Calculated properties

Calculations on a surface Ru atom (bonded to H and 9 Ru; 1.2 Å below the adsorbate-free surface's top heavy atom; one of 2 alike) beside reacted SiH3(NMe2) (split into C2H7NSi (on Ru) and 2 × H (on Ru)) on Ru(0001) with one hcp-bound O atom per four top-layer Ru atoms (2×2 periodicity) (surface coverage 0.99 nm⁻²) with PBEsol ΔSCF on r2SCAN+rVV10 geometries (remark: its lab check passed, but had no case like this; other products may be lower) yield a Ru 3d5/2 BE (vs. EF, one-point calibration to experiment) of 279.55 eV and a binding energy offset of the ruthenium 3d5/2 photoemission peak from the substrate's own peak of -0.44 eV.